A Ga atom (bonded to 4 O at 1.84 to 1.87 Å) (the higher in coupling of 2 such) in amorphous Ga-Zn-O with Ga:Zn = 1:1 (non-defective cell, melt-quench realization 7) was studied in LAK on r²SCAN geometries (remark: such values missed their lab check; a learned potential made the glass), where its ⁷¹Ga quadrupolar coupling constant C_Q equals 15.8 MHz.

An O atom (bonded to C and Ru) of intact adsorbed Ru(acac)3 on bare Mo(110) (coverage 0.65 per nm²) was studied in PBEsol ΔSCF on r²SCAN+rVV10 geometries (remark: its lab check passed, but had no case like this; partly dissociated, with a bond stretched by over 18%; at best metastable, as a reacted form is lower; a charge-transfer final state, so the main line may lie higher), where its EB(O 1s) (EF = 0, calibrated to one experimental line) equals 531.55 eV.

A Ga atom (with a share of the trapped electrons; neighbours O at 1.88, 1.89 and 1.93 Å; nearest metal Ga at 2.56 Å; 1.48 Å from the defect) at an O vacancy with one H 2.8 Å away (charge -1; as H on metal; the missing O was bonded to 2 Ga and 2 Zn; the metals nearest to the vacant site are Ga at 1.5 Å, Ga at 1.6 Å, Zn at 2.5 Å, Zn at 2.8 Å and Ga at 3.6 Å) in low-density a-InGaZnO4 model with ρ = 5.24 g·cm⁻³ was studied in r²SCAN (remark: not checked against measurements; a learned potential made the glass; metals trap two of the electrons, and in HSE06 such forms are almost never as stable as charge +1; without the cell's charged background, about 0.2 eV higher per unit of positive charge; with the core hole its sign may differ), where its Ga 1s XPS binding energy shift (initial-state approximation) referenced to the mean of all Ga sites in the defect-free film equals -0.03 eV and its ΔEB(Ga 1s, initial state) with respect to the same site in the defect-free cell equals -0.02 eV.

Within G0W0@r²SCAN + r²SCAN relaxation energies, Pb on Al's site in InAl3As4 (space group P-43m) (an ordered alloy) (remark: spin-orbit coupling matters here, and is left out; not converged with the cell's size; not checked against measurements) is found to have an E(+/0) - E_VBM of 1.48 eV and an acceptor ionization energy (0/−) of 1.87 eV.

Within PBEsol, interstitial Mn in BN (space group F-43m) (in the lowest form on its migration path) (remark: a rival form or path lies close; not checked against measurements) is found to have a min eig(Pij), elastic dipole tensor, q = +2, EF − E_VBM = 0 (positive for expansion) of 21.1 eV, an intermediate principal value of the elastic dipole tensor (positive = expansive) for charge state +2, Fermi level at the VBM of 21.1 eV and a maximum eigenvalue of the elastic dipole tensor Pij for q = +2 and EF = E_VBM (positive = expansive) of 65.8 eV.

the reaction Sc(N(CH3)2)3* → Sc(CH3NCH2)(N(CH3)2)2* + H* on Al/Sc-terminated Al3Sc(111) precovered with 5.4 C2H5 per nm² (2.03 nm² cell) was studied in rev-vdW-DF2 (remark: this method missed its lab check on clean surfaces' barriers; the barrier may be too high, as the path starts above the reactants' lowest state), where its forward barrier Ea,fwd, referenced to the adsorbed reactant equals 1.28 eV and its ETS − E(gas-phase reactant) equals 0.33 eV.

an extra La atom in densified amorphous SiO2 (q = +3, average of the lowest-energy sites of the cells) was studied in r²SCAN (remark: the glass is a bond-switching model), where its electrons lost by La according to Bader charge analysis equals 2.28 e and its M_tot equals 0.0 μB.

Ru replacing Cu at the coincidence-site interface joining the Al-terminated (001) face of θ-CuAl2 to the (001) face of TiN (areal solute density 1/0.72 nm⁻², commensurate 1:4 surface cells, θ = 0°, ε(TiN) = 0.3%, 0.3%) was studied in r²SCAN (remark: this method missed its lab check; an idealized interface, with no sites tried inside the TiN), where its Rice-Wang ΔW_sep per solute, solute retained on the cleaved TiN surface (< 0 embrittling) equals 5.94 eV and its ΔW_sep (solute on the TiN fracture surface) equals 1.32 J/m2.

Within rev-vdW-DF2, the reaction SiHCl3* → SiHCl2* + Cl* on Si-terminated PtSi(011) (axes b < a < c) precovered with 6.3 Cl per nm² (simulation cell of 1.58 nm² in the surface plane) (remark: this method missed its lab check on clean surfaces' barriers; the barrier may be too high, as the path starts above the reactants' lowest state; the surface itself rearranges; the clean surface's value is doubtful; it binds differently on the clean surface) is found to have a ΔETS relative to the clean surface (gas-phase reference for both) of 1.89 eV.

Within r²SCAN with a full core hole, an O atom (neighbours Zn at 1.86 Å (which has 4 O), Zn at 1.90 Å (4 O), Zn at 1.91 Å (5 O)) in amorphous In-Zn oxide (In:Zn = 1:5) (defect-free, quenched sample 6, rearranged to a lower form, 1 eV broadening, energy scale calibrated to ZnO's measured peak) (remark: such values missed their lab check; a learned potential made the glass) is found to have an O K-edge XANES onset energy at σ = 0.25 Mb of 531.55 eV, an O K-edge XAS centroid (528–548 eV) of 538.76 eV, an O K-edge XAS peak position (1st of 3 peaks) of 534.2 eV, an E_peak (O K-edge XAS, 2nd of 3 peaks) of 536.6 eV and an energy of the 3rd of 3 peaks in the O K-edge XAS spectrum of 546.8 eV.

the dissociation step Al(CH3)2Cl(ad) → Al(CH3)Cl(ad) + CH3(ad) on Al/Ir-terminated IrAl(110) precovered with 15.6 × 10¹⁴ Ir atoms/cm² (simulation cell of 1.02 nm² in the surface plane) was studied in RPBE//rev-vdW-DF2 (remark: a bond is so stretched that an adsorbate may be little more than its pieces; an adsorbed state may be short-lived; it may split as it lands; further bonds break past the saddle), where its forward barrier Ea,fwd, referenced to the adsorbed reactant equals 0.05 eV.

F incorporated on the O sublattice next to C incorporated on the O sublattice in ordered Hf0.5Zr0.5O2 (space group Pc) (polar orthorhombic phase, Hf and Zr in alternate (001) planes, charge -2, spin 1/2, on the O site with 1 Hf and 2 Zr at a mean 2.11 Å and the O site with 2 Hf and 2 Zr at a mean 2.19 Å, about C1 symmetry, nucleus: F with 2 Zr at 2.14 to 2.37 Å and 1 Hf at 2.27 Å, part of the defect, 2.14 Å from the atom with the most spin) was studied in HSE06 (remark: in a test radical the isotropic part was over 25% off the all-electron value), where its isotropic ¹⁹F hyperfine coupling constant equals -3.35 MHz and its anisotropic ¹⁹F hyperfine constant b (A∥ = a + 2b) equals 9.92 MHz.

Within HSE06, Mn incorporated on the Si sublattice in orthorhombic Si2N2O (space group Cmc21) (charge +1, spin 1, about C1 symmetry, nucleus: Mn with 1 O at 1.68 Å and 3 N at 1.75 to 1.76 Å, part of the defect and with the most spin) is found to have a local spin population from Voronoi analysis of 1.930 electrons, a s contribution to the site's PAW-sphere spin magnetisation of 0.011 electrons, a net p-electron spin within the atom's projector augmented-wave sphere of 0.002 electrons and a Nd↑ − Nd↓ in the atom's PAW sphere of 1.900 electrons.

Within r²SCAN+rVV10, an F atom (in F2N; bonded to N; one of 2 alike) of reacted NF3 (split into F2N (on Ge) and F (on Ge)) on Ge(100)-(2×1), with one OH and one H on each dimer, and every OH on the same side of the row (coverage 0.78 per nm²) (remark: other products may be lower) is found to have a length of the F–N bond of 1.42 Å and a perpendicular height above the outermost heavy atom of the adsorbate-free substrate of 0.1 Å.

a hexagonal wurtzite ZnO(0001) slab between the Ti-terminated (111) surfaces of two TiN electrodes shorted together (8-cation-layer monodomain film, rock-salt TiN electrodes strained to match it) was studied in PBEsol with a finer k-mesh on r²SCAN+rVV10 geometries (remark: the same calculation in r2SCAN+rVV10 missed its lab check; an interface reacted; sensitive to the k-mesh; carriers spilled into the film in r2SCAN+rVV10, so barriers and fields reflect a pinned band edge, not the interface; includes any change in the interface's bonding), where its change in the interfacial barrier EC − EF on ferroelectric switching (P away from minus toward the electrode) equals -0.56 eV.

perovskite SrHfO3 with 1 Zn for Hf and 2 Nb for Hf in 8 formula units (lowest arrangement found, stress-free, space group P-1, pseudocubic axes a ≤ b ≤ c) was studied in PBEsol on r²SCAN+rVV10 geometries (remark: not checked against measurements), where its average BEC of Sr along a equals 2.53 e, its mean Born charge of strontium in the b direction equals 2.51 e, its mean Born effective charge Z*cc of Sr equals 2.55 e, its average BEC of Zn along a equals 2.65 e, its mean Born charge of zinc in the b direction equals 2.95 e and its mean Born effective charge Z*cc of Zn equals 2.95 e.

An N atom (in C6H20AlN3; bonded to H, 2 C and Al; donating an H bond to O; N-C 1.48 to 1.49 Å, N-Al 1.98 Å) of reacted Al(NMe2)3 (turned into C6H20AlN3 (with H2 from the slab, on O)) on (0001)-oriented crystalline SiO2 (α-quartz) with 9.7 geminal surface hydroxyls per nm² (surface coverage 0.70 nm⁻²) was studied in HSE06 ΔSCF on r²SCAN+rVV10 geometries (remark: its lab check passed, but had no case like this; other products may be lower), where its N 1s core ionization energy (relative to the vacuum level of the surface with no adsorbate, calibrated using one experimental peak) equals 407.22 eV.

Within r²SCAN-D4/SMD//B3LYP-D4, Si-O scission by HF2⁻(aq) in Si(CH2Cl)(CH3)2-OSiH3 (silylated oxide/low-k cluster model) (3 additional explicit water molecules, 1 M etchant, associative mechanism) (remark: this method missed its lab check; in ωB97M-V/SMD it lies below a neighboring minimum, so is no barrier from that side) is found to have a ΔG(TS2, Si–O cleavage + H transfer) vs. separated reactants at 25 °C of 70.6 kJ/mol.

Zn_2/β-Mo2N(001) (bare surface) (not reacted with the substrate) was studied in r²SCAN+rVV10 (remark: this method missed its lab check; the slab's magnetism may be an artefact), where its energy of the heaped or upright form relative to the flat-lying form equals 0.93 eV.

oxygen substituted for nitrogen at the (10-12) twin boundary in WC-structured TaN (one solute per 0.69 nm² of GB, occupying the N site that is most compressed) was studied in r²SCAN (remark: not checked against measurements), where its energy change on moving the solute from a substitutional site in bulk TaN to the segregation site equals -0.94 eV.

Within r²SCAN ΔSCF on r²SCAN+rVV10 geometries, a surface Co atom (bonded to 9 Co, and to C and W of the adsorbate; 0.1 Å above the adsorbate-free surface's top heavy atom; one of 2 alike) beside intact adsorbed W(CO)6 on bare Co(0001) (coverage 1.19 per nm²) (remark: its lab check passed, but had no case like this; its calibration, in a metal, may not carry over; at best metastable, as a reacted form is lower; about the mean of a spin-split line) is found to have an EB(Co 2p3/2) (EF = 0, calibrated to one experimental line) of 778.49 eV.

Within r²SCAN ΔSCF, a Ga atom (neighbours O at 1.87, 1.87 and 1.87 Å; H at 1.52 Å; nearest metal Ga at 2.94 Å; 1.52 Å from the defect) at an O vacancy holding one H (charge -1; as H on metal; the missing O was bonded to 3 Ga; nearest metals Ga at 1.6 Å, Ga at 1.9 Å, Ga at 2.1 Å, Ga at 3.2 Å and Ga at 3.4 Å) in glassy Ga2O3 (remark: not checked against measurements; a learned potential made the glass; metals trap two of the electrons; without the cell's charged background, about 0.2 eV higher per unit of positive charge) is found to have a gallium 2p core-level binding energy minus its mean value in the film without defects of -0.26 eV.

Within TASK on r²SCAN+rVV10 geometries, 2H-MoTe2 (P63/mmc) substitutionally doped with ruthenium to 5.4×10²⁰ cm⁻³ (4.17% of the molybdenum sites) (bulk van der Waals crystal, ordered neutral dopants, lattice fixed at undoped-host r2SCAN+rVV10 values, mm2 (C2v) site, without spin-orbit coupling) (remark: not checked against measurements; another form is close in energy, and other methods may prefer it) is found to have an energy of the lowest VBM-derived level in the doped crystal relative to the undoped VBM of -0.060 eV, a Bloch spectral weight of the lowest level of the split VBM of 86 %, a doping-induced shift of the second-lowest sublevel of the split valence band edge of 0.260 eV and a spectral weight of the second-lowest sublevel of the split valence band edge of 8 %.

Ta incorporated on the Ga sublattice in cubic GaAs (total spin moment of 1 μB in the +1 charge state and 2 μB in the 0 charge state) was studied in HSE06 + one-dimensional multiphonon theory (remark: from an extrapolated curve; other routes probably dominate; such values missed their lab check badly, and real capture can be far faster), where its σp (direct multiphonon, 300 K, q = 0) equals 1e-23 cm², its σp (direct multiphonon, 450 K, q = 0) equals 2e-22 cm², its hole capture coefficient Cp at room temperature by direct multiphonon capture, initial charge state 0 equals 1.6e-16 cm³/s and its local Arrhenius activation energy of the cross-section for capturing a hole at charge 0, near 300 K equals 0.19 eV.